Simulation summary

Within r2SCAN+rVV10 + spin-orbit coupling, substitutional point defect Mo_B in an unsupported h-BN monolayer (remark: the electrons may not be bound; such values missed their lab check) is found to have a (0/−) CTL above the VBM of 4.59 eV and a (0/-1) transition level referenced to vacuum of -1.45 eV.

The V_Ni–B complex in nickel monoaluminide [Pm3̄m] was studied in r2SCAN+rVV10 on rescaled r2SCAN geometries (remark: not checked against measurements), where its log10 of the vacancy concentration per host atom required to trap 50% of the B at 100 °C equals -20.4, its log10 of the vacancy concentration per host atom required to trap 50% of the B at 400 °C equals -11.7 and its log10 of the vacancy concentration per host atom required to trap 50% of the B at 800 °C equals -7.7.

CH₃(ads) on θ-phase CuAl₂(001), Al termination (1.46 nm² cell) was studied in r2SCAN+rVV10//rev-vdW-DF2 (remark: not checked against measurements), where its average E_ads at 0.7 adsorbates/nm², negative for exothermic adsorption equals -2.11 eV, its average E_ads at 2.7 adsorbates/nm², negative for exothermic adsorption equals -2.12 eV, its average E_ads at 5.5 adsorbates/nm², negative for exothermic adsorption equals -2.16 eV, its average E_ads at 8.2 adsorbates/nm², negative for exothermic adsorption equals -2.06 eV and its average E_ads at 9.6 adsorbates/nm², negative for exothermic adsorption equals -1.92 eV.

A free-standing (110) slab, 3.06 nm thick, of gold [Fm3̄m] (21 atomic layers, 300 K, current along [001]) was studied in PBEsol on rescaled r2SCAN geometries (remark: not checked against measurements), where its width-normalized ballistic conductance at ΔE_F = -0.2 eV equals 29.4 G₀/nm, its width-normalized ballistic conductance at ΔE_F = -0.1 eV equals 30.1 G₀/nm, its width-normalized ballistic conductance at ΔE_F = +0.1 eV equals 31.2 G₀/nm and its width-normalized ballistic conductance at ΔE_F = +0.2 eV equals 30.9 G₀/nm.

Within r2SCAN ΔSCF on HSE06 geometries, a Si atom (bonded to 1 H at 1.48 Å, 2 O at 1.61 to 1.64 Å and 1 Si at 2.36 Å; bonded to the added H; 0.6 Å into the Si from the interface) at a regular Si-Si bond with added 2 H (charge 0; 1.3 Å into the Si from the interface) in a stack of atomistic model 2 of SiO₂ on the (001) surface of silicon (remark: atoms' shifts narrowly missed their lab check; one small model of the interface; atoms move off their sites; the named bond stays whole, and another breaks; the frozen core made Si's shifts 12% too large in test molecules) is found to have a Si 2p core-level shift relative to the same atom in the defect-free structure of 0.12 eV.

Within r2SCAN+rVV10, the reaction O-H* + BCl3 → O-BCl2* + HCl (first ligand exchange) on Si(100)-(2×1) fully terminated by H–Si–Si–OH dimers, all oriented the same way along the row (1.18 nm² cell) (remark: its k-points omit Γ, so the gap may be too wide) is found to have an E_HOMO (slab, vs. vacuum, before reaction) of -4.94 eV, an energy of the slab's lowest unoccupied state relative to the vacuum level before reaction of -3.39 eV and a highest occupied level of the slab relative to the vacuum level after the reaction and removal of any gaseous product of -5.27 eV.

gaseous CuCp(OH2) (name: aqua(cyclopentadienyl)copper) was studied in ωB97M-V without VV10//ωB97X-D3(BJ) (remark: not checked against measurements), where its electronic contribution to the mean static polarizability equals 12.7 Å3.

Within optB88-vdW//rev-vdW-DF2, the decomposition of surface-bound BH₂I to surface-bound BH₂ and iodine adatom on Mo(321) (remark: the same calculation in rev-vdW-DF2 missed its lab check; no saddle was found on the path) is found to have a top of the proposed energy profile, referenced to the adsorbed reactant of 0.00 eV and an apparent barrier along the proposed path, referenced to the gas-phase reactant of -3.18 eV.

titanium atom in place of aluminum at the Σ5 [001](310) symmetric tilt grain boundary in L12 Al₃Sc (one solute atom per 1.06 nm²) was studied in RPBE (remark: not checked against measurements), where its Δ(2γ_int) per solute atom in the Rice-Wang model, solute at its most stable site on either fracture surface (negative = embrittling) equals 0.76 eV.

The reaction Hf(NMe2)4 → Hf(NMe2)3* + NMe2* (Hf(NMe2)4 = tetrakis(dimethylamido)hafnium) at a full inhibitor layer of acetylacetone (enol) (bound by Hacac → C5H7O2* + ½ H2; 2.7 per nm²), less one molecule per cell, on bare Co(0001) surface (1.47 nm² cell) was studied in r2SCAN+rVV10 (remark: not checked against measurements; the inhibitors move aside, over an unknown barrier), where its ΔE_r for forming the adsorbed products from the non-interacting reactants equals -0.81 eV.

The N–vacancy complex in ruthenium metal [P6₃/mmc] (vacancies in equilibrium, under 1 bar each of NH3 and H2, if no compound forms) was studied in r2SCAN+rVV10 on rescaled r2SCAN geometries (remark: not checked against measurements), where its log10 of the equilibrium concentration of dissolved N in atoms per host atom at 100 °C equals -53.2, its log10 of the equilibrium concentration of dissolved N in atoms per host atom at 400 °C equals -28.7 and its log10 of the equilibrium concentration of dissolved N in atoms per host atom at 800 °C equals -17.2.

Within a collision-limit estimate on PBE0-D3(BJ) with Lindemann falloff, the gas-phase reaction Al(CH2CHCH2)Cl2 → AlCl2 + CH2CHCH2 (remark: not checked against measurements) is found to have a log10 of the upper limit to the rate constant in s⁻¹ at 300 °C in 100 Pa of N₂ of -5.5.

Within HSE06-D3(BJ)//r2SCAN+rVV10, the etch step (*Ge)(*GeH)(*Si)Si(OH) + H2O(g) → (*GeH)(*Si)Si(OH)2 + *GeH (H2O breaking the Si-Ge back bond) on (100)-oriented Si₀.₅Ge₀.₅ with a 2×1 surface whose dimer atoms each carry one H (at the Si that starts bonded to O at 1.66, Si at 2.36, Ge at 2.40 and Ge at 2.47 Å, whose 2.40 Å bond breaks, 1.22 nm² cell) (remark: r2SCAN+rVV10 missed its lab check on barriers; one random arrangement of the alloy) is found to have an E_act (adsorbed reactants → TS) of 1.57 eV, an energy of the transition state with respect to the infinitely separated reactants of 1.07 eV and an energy barrier for the reverse reaction of 1.12 eV.

Within r²SCAN, an O atom (bonded to 2 In and 2 Zn; 3.01 Å from the defect) at an O vacancy (charge +2; the missing O was bonded to 4 Zn; nearest metals Zn at 1.9 Å, Zn at 2.3 Å, Zn at 2.3 Å, Zn at 2.6 Å and Zn at 3.1 Å) in In-Zn-O in the amorphous phase (In:Zn at. ratio 1:5) (remark: such values missed their lab check; a learned potential made the glass) is found to have a ¹⁷O C_Q of 2.29 MHz and an EFG asymmetry parameter η of 0.85.

polar Pca2₁ orthorhombic Hf₀.₅Zr₀.₅O₂ ((001) film at 0% biaxial strain, one quasi-random Hf16Zr16O64 cell, uniform polarization reversal with the polar and spacer layers swapping roles) was studied in LDA (remark: not checked against measurements), where its ΔE_sw (switching barrier) equals 60.5 meV per formula unit and its spontaneous polarisation along c, taken as half the switched charge equals 56.6 μC/cm2.

Within r²SCAN, Cu on Y's site in cubic Y2O3 [Ia-3] (in its lowest form at each charge) (remark: the supercell may bias an open shell's anisotropy; not checked against measurements) is found to have a minimum principal component of the elastic dipole tensor, charge state -1, Fermi level at the valence band maximum (positive for expansion) of -7.9 eV, an intermediate principal double-force moment of the defect (elastic dipole, positive = expansive), charge -1, Fermi level at the top of the valence band of -1.9 eV and a largest principal elastic dipole component, q = -1, Fermi level referenced to and set at the VBM (positive sign for lattice dilation) of 1.2 eV.